| formula | symmetry | method | theoretical minimum direct energy gap [eV] |
|---|---|---|---|
| Rh₂Mg₃H₁₂ | P3̄, No. 147 | HSE06 hybrid DFT | 4.18 |